DFT results

When Ti substituting for Nb (8-fold site) in NaNb3O8 [Ibam] (1 in 6) is calculated with MGGAC (remark: doubtful: the moment doesn't fit the electron count, so bands are partly filled on this k-mesh), the M_tot per cell is 0.873 μB and the largest atomic spin magnetic moment is 0.081 μB.
We ran HSE06 hybrid DFT on the (010) surface of ScHf2Zr3N6 [C2/m] (9.6 Å film) (remark: doubtful: it includes the strain energy of another functional's geometry) and found that its surface energy σ is 3.05 J m-2.